Computed values

1. B20 rhenium monosilicide, relaxed using the r2SCAN functional: HSE06 + Boltzmann transport with a constant mean free path (remark: the same calculation in r2SCAN missed its lab check; the mean Hall coefficient's sign depends on the scattering that is assumed) low-field Hall coefficient R0 at T = 295 K 0.273 ×10⁻¹⁰ m³/C
2. LaPdCd2 (space group Cmcm, No. 63), after r2SCAN structural relaxation, unit cell with a < c < b: r²SCAN + spin-orbit coupling + Boltzmann transport with a constant mean free path (remark: the same calculation in r2SCAN missed its lab check; a component's sign depends on the scattering that is assumed; so anisotropic that a polycrystal's value can lie far from the mean) ordinary Hall coefficient R0 at 295 K in a weak field parallel to a (negative for electron-like carriers) 1.16 ×10⁻¹⁰ m³/C, ordinary RH (B ∥ b, B → 0, 295 K) 4.22 ×10⁻¹⁰ m³/C, RH (ordinary, B → 0, B ∥ c, T = 295 K, negative if electron-like) 4.23 ×10⁻¹⁰ m³/C, ordinary Hall coefficient R0 in the weak-field limit at 295 K, averaged over directions (negative for electron-like carriers) 3.21 ×10⁻¹⁰ m³/C
3. La2C2Cl (space group C2/c), r2SCAN structure, axes b < c < a: PBEsol + Boltzmann transport with a constant relaxation time (remark: the same calculation in r2SCAN missed its lab check on Hall coefficients for a constant mean free path; the mean Hall coefficient's sign depends on the scattering that is assumed; so anisotropic that a polycrystal's value can lie far from the mean; numerically unsure, as it hardly conducts in one direction) ordinary Hall coefficient R0 in the weak-field limit at 295 K, averaged over directions (negative for electron-like carriers) -6.49 ×10⁻¹⁰ m³/C
4. Nb5N6 (space group P63/mcm, No. 193), relaxed using the r2SCAN functional: LAK + Boltzmann transport with a constant relaxation time (remark: the same calculation in r2SCAN missed its lab check on Hall coefficients for a constant mean free path; a component's sign depends on the scattering that is assumed) ordinary Hall coefficient R0 at 295 K in a weak field parallel to a (negative for electron-like carriers) -7.23 ×10⁻¹⁰ m³/C, RH (ordinary, B → 0, B ∥ c, T = 295 K, negative if electron-like) -1.31 ×10⁻¹⁰ m³/C, ordinary Hall coefficient R0 in the weak-field limit at 295 K, averaged over directions (negative for electron-like carriers) -5.26 ×10⁻¹⁰ m³/C
5. half-Heusler MgNiBi, relaxed using the r2SCAN functional: LAK + Boltzmann transport with a constant relaxation time (remark: the same calculation in r2SCAN missed its lab check on Hall coefficients for a constant mean free path) low-field Hall coefficient R0 at T = 295 K 1.78 ×10⁻¹⁰ m³/C
6. BaAg (space group Pnma, No. 62), crystal structure from r²SCAN, cell edges b, c, a in order of increasing length: HSE06 + Boltzmann transport with a constant mean free path (remark: the same calculation in r2SCAN missed its lab check; the mean Hall coefficient's sign depends on the scattering that is assumed) ordinary Hall coefficient R0 at 295 K in a weak field parallel to a (negative for electron-like carriers) 1.18 ×10⁻¹⁰ m³/C, ordinary RH (B ∥ b, B → 0, 295 K) -6.68 ×10⁻¹⁰ m³/C, RH (ordinary, B → 0, B ∥ c, T = 295 K, negative if electron-like) -1.16 ×10⁻¹⁰ m³/C, ordinary Hall coefficient R0 in the weak-field limit at 295 K, averaged over directions (negative for electron-like carriers) -2.22 ×10⁻¹⁰ m³/C
7. La3TiBi5 (space group P63/mcm, No. 193), relaxed using the r2SCAN functional: LAK + Boltzmann transport with a constant relaxation time (remark: the same calculation in r2SCAN missed its lab check on Hall coefficients for a constant mean free path; without dispersion, so weakly bound layers or chains may lie too far apart; the mean Hall coefficient's sign depends on the scattering that is assumed; so anisotropic that a polycrystal's value can lie far from the mean) ordinary Hall coefficient R0 at 295 K in a weak field parallel to a (negative for electron-like carriers) 11.0 ×10⁻¹⁰ m³/C, RH (ordinary, B → 0, B ∥ c, T = 295 K, negative if electron-like) -11.3 ×10⁻¹⁰ m³/C, ordinary Hall coefficient R0 in the weak-field limit at 295 K, averaged over directions (negative for electron-like carriers) 3.60 ×10⁻¹⁰ m³/C
8. Lu3Ni6Si2 (space group Im-3m, No. 229), relaxed using the r2SCAN functional: PBEsol + Boltzmann transport with a constant relaxation time (remark: the same calculation in r2SCAN missed its lab check on Hall coefficients for a constant mean free path) low-field Hall coefficient R0 at T = 295 K -0.756 ×10⁻¹⁰ m³/C
9. La2InSi2 (space group Pbam), r2SCAN structure, axes c < a < b: PBEsol + Boltzmann transport with a constant relaxation time (remark: the same calculation in r2SCAN missed its lab check on Hall coefficients for a constant mean free path; a component's sign depends on the scattering that is assumed; so anisotropic that a polycrystal's value can lie far from the mean) ordinary Hall coefficient R0 at 295 K in a weak field parallel to a (negative for electron-like carriers) -1.88 ×10⁻¹⁰ m³/C, ordinary RH (B ∥ b, B → 0, 295 K) 5.96 ×10⁻¹⁰ m³/C, RH (ordinary, B → 0, B ∥ c, T = 295 K, negative if electron-like) 24.7 ×10⁻¹⁰ m³/C, ordinary Hall coefficient R0 in the weak-field limit at 295 K, averaged over directions (negative for electron-like carriers) 9.60 ×10⁻¹⁰ m³/C
10. Y3Ni6Ga2 (space group Im-3m, No. 229), relaxed using the r2SCAN functional: r²SCAN + Boltzmann transport with a constant relaxation time (remark: this method missed its lab check on Hall coefficients for a constant mean free path) low-field Hall coefficient R0 at T = 295 K -8.12 ×10⁻¹⁰ m³/C
11. BaIr2Si2 (space group P21/c, No. 14), crystal structure from r²SCAN, cell edges b, c, a in order of increasing length: PBEsol + Boltzmann transport with a constant mean free path (remark: the same calculation in r2SCAN missed its lab check; so anisotropic that a polycrystal's value can lie far from the mean) ordinary Hall coefficient R0 in the weak-field limit at 295 K, averaged over directions (negative for electron-like carriers) 2.92 ×10⁻¹⁰ m³/C
12. SrNi5P3 (space group Cmcm, No. 63), after r2SCAN structural relaxation, unit cell with a < c < b: PBEsol + Boltzmann transport with a constant relaxation time (remark: the same calculation in r2SCAN missed its lab check on Hall coefficients for a constant mean free path; a component's sign depends on the scattering that is assumed) ordinary Hall coefficient R0 at 295 K in a weak field parallel to a (negative for electron-like carriers) 3.74 ×10⁻¹⁰ m³/C, ordinary RH (B ∥ b, B → 0, 295 K) 0.400 ×10⁻¹⁰ m³/C, RH (ordinary, B → 0, B ∥ c, T = 295 K, negative if electron-like) 2.36 ×10⁻¹⁰ m³/C, ordinary Hall coefficient R0 in the weak-field limit at 295 K, averaged over directions (negative for electron-like carriers) 2.17 ×10⁻¹⁰ m³/C
13. Mo3NiB3 (space group Cmcm, No. 63), r2SCAN-relaxed structure, a < b < c: r²SCAN + Boltzmann transport with a constant mean free path (remark: this method missed its lab check) ordinary Hall coefficient R0 at 295 K in a weak field parallel to a (negative for electron-like carriers) -2.80 ×10⁻¹⁰ m³/C, ordinary RH (B ∥ b, B → 0, 295 K) -0.800 ×10⁻¹⁰ m³/C, RH (ordinary, B → 0, B ∥ c, T = 295 K, negative if electron-like) -3.48 ×10⁻¹⁰ m³/C, ordinary Hall coefficient R0 in the weak-field limit at 295 K, averaged over directions (negative for electron-like carriers) -2.36 ×10⁻¹⁰ m³/C
14. antiperovskite Sc3InN (space group Pm-3m, No. 221), relaxed using the r2SCAN functional: LAK + Boltzmann transport with a constant mean free path (remark: the same calculation in r2SCAN missed its lab check) low-field Hall coefficient R0 at T = 295 K -4.06 ×10⁻¹⁰ m³/C
15. Pt2Te3 (space group R-3m, No. 166), relaxed using the r2SCAN functional: r²SCAN + spin-orbit coupling + Boltzmann transport with a constant relaxation time (remark: the same calculation in r2SCAN missed its lab check on Hall coefficients for a constant mean free path; without dispersion, so weakly bound layers or chains may lie too far apart; so anisotropic that a polycrystal's value can lie far from the mean) ordinary Hall coefficient R0 at 295 K in a weak field parallel to a (negative for electron-like carriers) 8.65 ×10⁻¹⁰ m³/C, RH (ordinary, B → 0, B ∥ c, T = 295 K, negative if electron-like) 9.26 ×10⁻¹⁰ m³/C, ordinary Hall coefficient R0 in the weak-field limit at 295 K, averaged over directions (negative for electron-like carriers) 8.85 ×10⁻¹⁰ m³/C
16. Li2MgIn (space group Fm-3m), r2SCAN structure: r²SCAN + Boltzmann transport with a constant relaxation time (remark: this method missed its lab check on Hall coefficients for a constant mean free path) low-field Hall coefficient R0 at T = 295 K 1.01 ×10⁻¹⁰ m³/C
17. hexagonal rhenium diboride, relaxed using the r2SCAN functional: HSE06 + Boltzmann transport with a constant relaxation time (remark: the same calculation in r2SCAN missed its lab check on Hall coefficients for a constant mean free path; the mean Hall coefficient's sign depends on the scattering that is assumed; so anisotropic that a polycrystal's value can lie far from the mean) ordinary Hall coefficient R0 at 295 K in a weak field parallel to a (negative for electron-like carriers) 0.899 ×10⁻¹⁰ m³/C, RH (ordinary, B → 0, B ∥ c, T = 295 K, negative if electron-like) -2.92 ×10⁻¹⁰ m³/C, ordinary Hall coefficient R0 in the weak-field limit at 295 K, averaged over directions (negative for electron-like carriers) -0.373 ×10⁻¹⁰ m³/C
18. LuZn2 (space group Imma, No. 74), r2SCAN-relaxed structure, a < b < c: LAK + Boltzmann transport with a constant mean free path (remark: the same calculation in r2SCAN missed its lab check) ordinary Hall coefficient R0 at 295 K in a weak field parallel to a (negative for electron-like carriers) -1.94 ×10⁻¹⁰ m³/C, ordinary RH (B ∥ b, B → 0, 295 K) 3.68 ×10⁻¹⁰ m³/C, RH (ordinary, B → 0, B ∥ c, T = 295 K, negative if electron-like) 1.76 ×10⁻¹⁰ m³/C, ordinary Hall coefficient R0 in the weak-field limit at 295 K, averaged over directions (negative for electron-like carriers) 1.17 ×10⁻¹⁰ m³/C
19. LiPt3B (space group P-62m, No. 189), relaxed using the r2SCAN functional: LAK + Boltzmann transport with a constant mean free path (remark: the same calculation in r2SCAN missed its lab check; so anisotropic that a polycrystal's value can lie far from the mean) ordinary Hall coefficient R0 at 295 K in a weak field parallel to a (negative for electron-like carriers) 0.819 ×10⁻¹⁰ m³/C, RH (ordinary, B → 0, B ∥ c, T = 295 K, negative if electron-like) -3.93 ×10⁻¹⁰ m³/C, ordinary Hall coefficient R0 in the weak-field limit at 295 K, averaged over directions (negative for electron-like carriers) -0.764 ×10⁻¹⁰ m³/C
20. EuGe2-type calcium disilicide: r²SCAN + Boltzmann transport with electron-phonon scattering (remark: this method missed its lab check on Hall coefficients for a constant mean free path; the functionals disagree on the Hall coefficient's sign) ordinary Hall coefficient R0 at 295 K in a weak field parallel to a (negative for electron-like carriers) 7.15 ×10⁻¹⁰ m³/C, RH (ordinary, B → 0, B ∥ c, T = 295 K, negative if electron-like) -5.46 ×10⁻¹⁰ m³/C, ordinary Hall coefficient R0 in the weak-field limit at 295 K, averaged over directions (negative for electron-like carriers) 2.95 ×10⁻¹⁰ m³/C, Hall mobility μH limited by electron-phonon scattering (T = 295 K, from orientationally averaged quantities) 13 cm² V⁻¹ s⁻¹
21. TaRhP (space group Pnma), r2SCAN structure, axes b < a < c: r²SCAN + Boltzmann transport with a constant mean free path (remark: this method missed its lab check) ordinary Hall coefficient R0 at 295 K in a weak field parallel to a (negative for electron-like carriers) -0.281 ×10⁻¹⁰ m³/C, ordinary RH (B ∥ b, B → 0, 295 K) -5.19 ×10⁻¹⁰ m³/C, RH (ordinary, B → 0, B ∥ c, T = 295 K, negative if electron-like) -3.84 ×10⁻¹⁰ m³/C, ordinary Hall coefficient R0 in the weak-field limit at 295 K, averaged over directions (negative for electron-like carriers) -3.10 ×10⁻¹⁰ m³/C
22. Sc5Ge3 (space group P63/mcm, No. 193), relaxed using the r2SCAN functional: PBEsol + Boltzmann transport with a constant relaxation time (remark: the same calculation in r2SCAN missed its lab check on Hall coefficients for a constant mean free path) ordinary Hall coefficient R0 at 295 K in a weak field parallel to a (negative for electron-like carriers) -10.8 ×10⁻¹⁰ m³/C, RH (ordinary, B → 0, B ∥ c, T = 295 K, negative if electron-like) -5.50 ×10⁻¹⁰ m³/C, ordinary Hall coefficient R0 in the weak-field limit at 295 K, averaged over directions (negative for electron-like carriers) -9.03 ×10⁻¹⁰ m³/C
23. SrIrGe3 (space group I4mm), r2SCAN structure: r²SCAN + Boltzmann transport with a constant relaxation time (remark: this method missed its lab check on Hall coefficients for a constant mean free path; the mean Hall coefficient's sign depends on the scattering that is assumed) ordinary Hall coefficient R0 at 295 K in a weak field parallel to a (negative for electron-like carriers) 2.07 ×10⁻¹⁰ m³/C, RH (ordinary, B → 0, B ∥ c, T = 295 K, negative if electron-like) 4.89 ×10⁻¹⁰ m³/C, ordinary Hall coefficient R0 in the weak-field limit at 295 K, averaged over directions (negative for electron-like carriers) 3.01 ×10⁻¹⁰ m³/C
24. Pd3B (space group Pnma), r2SCAN structure, axes c < a < b: HSE06 + Boltzmann transport with a constant mean free path (remark: the same calculation in r2SCAN missed its lab check) ordinary Hall coefficient R0 at 295 K in a weak field parallel to a (negative for electron-like carriers) 0.493 ×10⁻¹⁰ m³/C, ordinary RH (B ∥ b, B → 0, 295 K) 0.852 ×10⁻¹⁰ m³/C, RH (ordinary, B → 0, B ∥ c, T = 295 K, negative if electron-like) -4.91 ×10⁻¹⁰ m³/C, ordinary Hall coefficient R0 in the weak-field limit at 295 K, averaged over directions (negative for electron-like carriers) -1.19 ×10⁻¹⁰ m³/C